Calculated properties

Within r2SCAN+SOC, NiLiNa2H6 (Fm-3m) is found to have an average DOS within approximately ±0.2 eV of the Fermi level of 0.247 states/eV per atom. ordered W0.6Mo0.4N (Cm) (+1% equibiaxial strain in (001), other strain components zero) was studied in DFT (r2SCAN), where its average DOS within approximately ±0.2 eV of the Fermi level equals 0.525 states/eV per atom, its energy difference ΔE with respect to the unstrained lattice equals 5.222 meV atom⁻¹ and its mean in-plane stress (negative in compression) equals 8.439 GPa.